Calculated properties

crystal; case; theory; distance from Pt to Ge (the 6 nearest Ge) [Å]; stretching force constant between Pt and Ge (the 6 nearest Ge) [eV/Å²]
Ge (germanium); platinum at an interstitial site, neutral; DFT (r2SCAN); 2.50; 4.7